Simulation summary

WSi$_{2}$ (space group I4/mmm), random distribution of interstitial nitrogen, 12.2 per 100 lattice sites
functional: DFT-PBEsol
remark: a cell changed shape, which a film might not allow
typical N–N NN distance: 2.76 Å
typical separation of N from its nearest W neighbour: 2.07 Å
typical separation of N from its nearest Si neighbour: 1.78 Å
typical W–W NN distance: 3.10 Å
typical separation of W from its nearest Si neighbour: 2.52 Å
typical Si–Si NN distance: 2.56 Å

dissociation of aqueous [Co(OH)$_{3}$(H$_{2}$O)$_{3}$] into H⁺ and [Co(OH)$_{4}$(H$_{2}$O)$_{2}$]⁻
functional: r2SCAN-D4/SMD//B3LYP-D4 with no outer waters and a literature proton hydration energy
remark: the same calculation in ωB97M-V/SMD missed its lab check; the method's mean absolute error on like measurements is 4.0 log units
acid ionization constant (pK_a) at 25 °C: 12.3

pristine Ir(111), ordered monolayer of the phosphonic acid C12H27O3P (R-PO(OH)2 → RPO3H* + ½ H2, R = dodecyl), 3.93 molecules per nm², 1 per cell
functional: BEEF-vdW on rev-vdW-DF2 geometries
remark: not checked against measurements; a thicker slab probably binds a little more strongly
grafting energy per molecule from the vapour onto the ungrafted surface (favourable when negative): -1.48 eV

half-monolayer (2×1) phase of O in triply coordinated sites on Mo(110), C atom (bonded to 2 H and 2 C; C-C 1.52 Å; one of 3 alike) of intact adsorbed HexSH, coverage 0.89 per nm²
functional: RPBE ΔSCF on r2SCAN+rVV10 geometries
remark: its lab check passed, but had no case like this; at best metastable, as a reacted form is lower; the hole is probably overscreened in this small cell
binding energy E$_{b}$ of the carbon 1s level with respect to the Fermi energy after calibration to one experimental line: 284.64 eV

isolated Sc atom on a suspended pristine 1T-PtSe$_{2}$ monolayer
functional: r2SCAN+rVV10
remark: not checked against measurements; may not be converged; a trap on the path costs more to leave
through-plane migration barrier across the sheet from the landing site: 0.30 eV

gaseous ZnEt2(py), name: diethyl(pyridine)zinc
functional: ωB97X-D3(BJ)
central atom–ligand distance d(Zn–C): 1.984 Å
d(Zn–N): 2.289 Å
C–Zn–C interatomic angle: 158 degrees
θ(C–Zn–N): 101 degrees

gas-phase reaction Te(SiMe3)2 + H2O → Te(SiMe3)(OH) + SiHMe3
functional: ωB97M-V//PBE0-D3(BJ)
remark: not checked against measurements
ΔrH(298 K): 138.4 kJ mol⁻¹
Gibbs energy change on reaction at 298 K and 1 bar: 127 kJ mol⁻¹
Gibbs energy change on reaction at 500 K and 1 bar: 119 kJ mol⁻¹
Gibbs energy change on reaction at 700 K and 1 bar: 111 kJ mol⁻¹

O interstitial in an electrode/dielectric/electrode stack of (010)-oriented monoclinic ZrO$_{2}$ between TiN(001), 4.1 Å inside the electrode from interface 1, 9.2×10¹³ per cm²
functional: DFT-PBEsol
remark: one site in one model; the defect moves or rebonds away from this site; only metastable here; not checked against measurements
E$_{form}$ (E$_{F}$ = electrode Fermi level, μ referenced to molecular O$_{2}$): 1.34 eV

Si2H6 adsorbed on bare RuAl(110), coverage 1.00 per nm², reacted: split into 2 × SiH (on Ru) and 4 × H (on Ru), 4 Si-H and 1 Si-Si bonds opened
functional: r2SCAN+rVV10
remark: some Bader basins are ill defined
total Bader charge of the atoms originally in the adsorbate: -0.55 e

α-cristobalite SiO$_{2}$(101) with a surface OCH$_{3}$ density of 4.9 nm⁻², reaction SiMe3(NMe2) → SiMe3* + NMe2* (opening one of the surface's Si-O bonds; SiMe3(NMe2) = (dimethylamino)trimethylsilane), 1.63 nm² cell, gas at 10 Pa
functional: transition-state theory on r2SCAN+rVV10
remark: this method missed its lab check on sticking probabilities; a lower path may exist; a lower, reacted state exists; the product can fall back, so it assumes a further step that takes 1 s; with estimated vibrations
log10 of the net rate per site in s⁻¹ at 150 °C, ignoring competing reactions: -40.5
log10 of the net rate per site in s⁻¹ at 250 °C, ignoring competing reactions: -36.2
log10 of the net rate per site in s⁻¹ at 350 °C, ignoring competing reactions: -33.2
log10 of the net rate per site in s⁻¹ at 450 °C, ignoring competing reactions: -31.1

amorphous InGaZnO_x (In/Ga/Zn molar ratio 10/1/1), O atom (bonded to 3 In and 1 Zn; 3.91 Å from the defect) at an O vacancy (charge 0; the missing O was bonded to 4 In; nearest metals In at 2.0 Å, In at 2.0 Å, In at 2.5 Å, In at 3.0 Å and Zn at 3.4 Å)
functional: DFT-r2SCAN
remark: not checked against measurements; a learned potential made the glass; it may ionize in a larger cell; with the core hole its sign may differ
initial-state contribution to the O 1s binding energy shift from the average over O atoms in the defect-free film: 0.43 eV
initial-state ΔBE(O 1s) vs. the same atom without the defect: 0.07 eV

interstitial H atom near the interface of a Si$_{4}$O$_{5}$N$_{2}$ layer on Si(001), 0.5 Å into the amorphous Si4O5N2 from interface 1, bonded to 1 Si at charge +1, bonded to 1 Si at charge -1, Fermi level at the VBM of Si, against H2 molecules
functional: DFT-HSE06
remark: one site in one model; includes a wider rearrangement of the stack; not converged with the cell's size; not checked against measurements
defect formation energy in charge state -1: 0.90 eV